First-principles data

r2SCAN meta-GGA gives Au_Si at the 90° Shockley partial in cubic Si (space group Fd-3m, no. 227) (Burgers vector 1/6⟨112⟩, line along ⟨110⟩, glide plane (111), core structure: glide set, with the double-period reconstruction, one defect per 15.4 Å of line) (remark: this method missed its lab check) a binding energy to the dislocation (positive if they attract, Fermi level 0.07 eV above the valence band) of 1.03 eV and a binding energy to the dislocation (positive if they attract, Fermi level 0.59 eV above the valence band) of 1.46 eV.
HSE06 on r2SCAN geometries predicts that carbon replacing arsenic at the gallium core of the Lomer edge dislocation in cubic GaAs (space group F-43m, no. 216) (Burgers vector 1/2⟨110⟩, line along ⟨110⟩, glide plane (001), core structure: 5/7 ring, one defect per 16.0 Å of line) (remark: the same calculation in r2SCAN missed its lab check in Si; includes the potential of a charged line, which depends on the cell; the crystal between the cell's cores is strongly sheared) has a binding energy to the dislocation (positive if they attract, charge -1) of 0.42 eV.
HSE06 on r2SCAN geometries gives interstitial Na at the Si core of the basal 30° Shockley partial in SiC (space group P63mc) (4H polytype, Burgers vector 1/3⟨1-100⟩, line along ⟨11-20⟩, glide plane (0001), core structure: glide set, with its core atoms paired along the line, one defect per 12.3 Å of line) (remark: the same calculation in r2SCAN missed its lab check in Si) a binding energy to the dislocation (positive if they attract, charge +1) of 2.61 eV.
r2SCAN meta-GGA predicts that Ge replacing Ga at a screw-type threading dislocation with a c-type Burgers vector in hexagonal GaN (space group P63mc, no. 186) ([0001] Burgers vector, [0001] line, energetically preferred core among those found, defect–defect distance along the line 10.4 Å) (remark: this method missed its lab check in Si) has a binding energy to the dislocation (positive if they attract, Fermi level 1.02 eV above the valence band) of 0.79 eV and a binding energy to the dislocation (positive if they attract, Fermi level 2.25 eV above the valence band) of 0.92 eV.
RPBE on PBEsol geometries predicts that Rh_Mo at the 1/2⟨111⟩ edge dislocation in cubic Mo (space group Im-3m, no. 229) (Burgers vector b = 1/2⟨111⟩, ξ = ⟨112⟩, glide on (110), linear defect density of 1 per 7.7 Å) (remark: the same calculation in r2SCAN missed its lab check in other metals) has a binding energy to the dislocation (positive if they attract) of 1.03 eV.